First-principles data

| Formula | Symmetry | Method | Electron effective mass [m0] |
|---|---|---|---|
| Sr3CrSn2O9 | C2/m | r2SCAN+U | 3.20 |